transition-state theory on ωB97M-V//PBE0-D3(BJ) predicts that the gas-phase reaction Sc(iBu)3 → ScH(iBu)2 + Me2C=CH2 (remark: not checked against measurements; the saddle lies below the separated products) has a lg(k∞/s⁻¹) at T = 200 °C of 5.7, a lg(k∞/s⁻¹) at T = 300 °C of 7.0 and a lg(k∞/s⁻¹) at T = 400 °C of 7.9. transition-state theory on CCSD(T)//PBE0-D3(BJ) predicts that the gas-phase reaction GeMe3(OEt) → GeMe3(OH) + C2H4 (remark: not checked against measurements) has a lg(k∞/s⁻¹) at T = 200 °C of -16.1, a lg(k∞/s⁻¹) at T = 300 °C of -10.8 and a lg(k∞/s⁻¹) at T = 400 °C of -7.1. transition-state theory on ωB97M(2)//PBE0-D3(BJ) gives the gas-phase reaction Y(vinyl)3 → YH(vinyl)2 + C2H2 (remark: not checked against measurements; the saddle lies below the separated products) a lg(k∞/s⁻¹) at T = 200 °C of -3.8, a lg(k∞/s⁻¹) at T = 300 °C of -0.5 and a lg(k∞/s⁻¹) at T = 400 °C of 1.6. transition-state theory on PBE0-D3(BJ) predicts that the gas-phase reaction GeH3(hmds) → GeH2 + SiMe3(NHSiMe3) (hmds: bis(trimethylsilyl)amido) (remark: not checked against measurements) has a lg(k∞/s⁻¹) at T = 200 °C of -10.9, a lg(k∞/s⁻¹) at T = 300 °C of -6.7 and a lg(k∞/s⁻¹) at T = 400 °C of -3.7. transition-state theory on ωB97M-V//PBE0-D3(BJ) gives the gas-phase reaction Ti(iPr)(NMe2)3 → TiH(NMe2)3 + propene (remark: not checked against measurements) a lg(k∞/s⁻¹) at T = 200 °C of -3.9, a lg(k∞/s⁻¹) at T = 300 °C of -1.0 and a lg(k∞/s⁻¹) at T = 400 °C of 1.1. transition-state theory on r2SCAN-D4//PBE0-D3(BJ) predicts that the gas-phase reaction Hf(NMe2)(OMe)3 → HfH(OMe)3 + MeN=CH2 (remark: not checked against measurements; the saddle lies below the separated products) has a lg(k∞/s⁻¹) at T = 200 °C of -6.6, a lg(k∞/s⁻¹) at T = 300 °C of -3.3 and a lg(k∞/s⁻¹) at T = 400 °C of -0.9. transition-state theory on ωB97M-V//PBE0-D3(BJ) gives the gas-phase reaction GaMe2(NEt2) → GaHMe2 + EtN=CHMe (remark: not checked against measurements) a lg(k∞/s⁻¹) at T = 200 °C of -3.7, a lg(k∞/s⁻¹) at T = 300 °C of -0.7 and a lg(k∞/s⁻¹) at T = 400 °C of 1.4. transition-state theory on r2SCAN-D4//PBE0-D3(BJ) gives the gas-phase reaction InMe2(nPr) → InHMe2 + propene (remark: not checked against measurements) a lg(k∞/s⁻¹) at T = 200 °C of -1.5, a lg(k∞/s⁻¹) at T = 300 °C of 1.0 and a lg(k∞/s⁻¹) at T = 400 °C of 2.8. transition-state theory on ωB97M-V//PBE0-D3(BJ) gives the gas-phase reaction Pb(OtBu)2 → Pb(OH)(OtBu) + Me2C=CH2 (remark: not checked against measurements) a lg(k∞/s⁻¹) at T = 200 °C of -13.5, a lg(k∞/s⁻¹) at T = 300 °C of -8.7 and a lg(k∞/s⁻¹) at T = 400 °C of -5.3. transition-state theory on ωB97M-V//PBE0-D3(BJ) gives the gas-phase reaction Zr(NHiPr)(NMe2)3 → Zr(NH2)(NMe2)3 + propene (remark: not checked against measurements) a lg(k∞/s⁻¹) at T = 200 °C of -18.4, a lg(k∞/s⁻¹) at T = 300 °C of -12.9 and a lg(k∞/s⁻¹) at T = 400 °C of -9.0. transition-state theory on PBE0-D3(BJ) gives the gas-phase reaction SnMe3(OiPr) → SnHMe3 + Me2CO (remark: not checked against measurements) a lg(k∞/s⁻¹) at T = 200 °C of -8.2, a lg(k∞/s⁻¹) at T = 300 °C of -4.5 and a lg(k∞/s⁻¹) at T = 400 °C of -1.8. transition-state theory on ωB97M(2)//PBE0-D3(BJ) predicts that the gas-phase reaction SeH(iBu) → SeH2 + Me2C=CH2 (remark: not checked against measurements) has a lg(k∞/s⁻¹) at T = 200 °C of -16.5, a lg(k∞/s⁻¹) at T = 300 °C of -11.2 and a lg(k∞/s⁻¹) at T = 400 °C of -7.3. transition-state theory on CCSD(T)//PBE0-D3(BJ) gives the gas-phase reaction TiCpEt3 → TiCpHEt2 + C2H4 (remark: not checked against measurements) a lg(k∞/s⁻¹) at T = 200 °C of -1.4, a lg(k∞/s⁻¹) at T = 300 °C of 1.1 and a lg(k∞/s⁻¹) at T = 400 °C of 2.9. transition-state theory on PBE0-D3(BJ)//ωB97M-V predicts that the gas-phase reaction BiH2Cl → BiH + HCl (remark: not checked against measurements; the products need a change of spin) has a lg(k∞/s⁻¹) at T = 200 °C of -1.7, a lg(k∞/s⁻¹) at T = 300 °C of 1.0 and a lg(k∞/s⁻¹) at T = 400 °C of 2.9. transition-state theory on CCSD(T)//PBE0-D3(BJ) predicts that the gas-phase reaction SbH2(vinyl) → SbH3 + C2H2 (remark: not checked against measurements) has a lg(k∞/s⁻¹) at T = 200 °C of -19.2, a lg(k∞/s⁻¹) at T = 300 °C of -13.4 and a lg(k∞/s⁻¹) at T = 400 °C of -9.2. transition-state theory on CCSD(T)//PBE0-D3(BJ) gives the gas-phase reaction InH2(iBu) → InH + isobutane (remark: not checked against measurements) a lg(k∞/s⁻¹) at T = 200 °C of -9.2, a lg(k∞/s⁻¹) at T = 300 °C of -5.3 and a lg(k∞/s⁻¹) at T = 400 °C of -2.5.